{"compound": "CoRhPt", "space_group": "C2/m", "method": "r²SCAN", "site moments (Co) [μB]": 2.29, "site moments (Rh) [μB]": 0.90, "site moments (Pt) [μB]": 0.38}
{"compound": "Cs2UBr5F", "space_group": "Cm", "method": "r2SCAN+U", "site moments (U) [μB]": 1.61, "site moments (F) [μB]": -0.03}
{"compound": "NiSe₄", "space_group": "P2₁/c", "method": "r2SCAN+rVV10", "site moments (Ni) [μB]": 0.46}
{"compound": "VNb₃O₈", "space_group": "Cm", "method": "r2SCAN+U", "site moments (V) [μB]": 1.92}
{"compound": "Cu2AsF6", "space_group": "C2/c", "method": "r2SCAN+rVV10", "site moments (Cu) [μB]": 0.42}
{"compound": "Mn₂VTi", "space_group": "Fm3̄m", "method": "r²SCAN", "site moments (Ti) [μB]": -0.75, "site moments (V) [μB]": -1.65, "site moments (Mn) [μB]": 1.95}
{"compound": "Np₂YTl₃Se₆", "space_group": "C2/m", "method": "r2SCAN+rVV10", "site moments (Np) [μB]": 3.71}
{"compound": "Ga₂VTi₃", "space_group": "P3̄m1", "method": "r²SCAN", "site moments (V) [μB]": 1.49}
{"compound": "Ti3VO8", "space_group": "C222", "method": "r2SCAN+U", "site moments (V) [μB]": 0.78}
{"compound": "RuCdAc₂O₆", "space_group": "P2₁/c", "method": "r²SCAN", "site moments (Ru) [μB]": 1.16}
{"compound": "MoCo8", "space_group": "I4/mmm", "method": "r²SCAN", "site moments (Mo) [μB]": -0.22}
{"compound": "GaNiCsF₆", "space_group": "P312", "method": "r2SCAN+U", "site moments (Ni) [μB]": 1.75}
{"compound": "Ta3MnGa2C2", "space_group": "P3m1", "method": "r²SCAN", "site moments (Mn) [μB]": 2.91}
{"compound": "Pa₂CsBr₈", "space_group": "P1̄", "method": "r2SCAN+rVV10", "site moments (Pa) [μB]": 1.19}
{"compound": "Cu₄Pt₄Ni₅", "space_group": "I4/m", "method": "r²SCAN", "site moments (Pt) [μB]": 0.22}
{"compound": "NbLiKBr₆", "space_group": "C2/c", "method": "r2SCAN+rVV10", "site moments (Nb) [μB]": 0.70}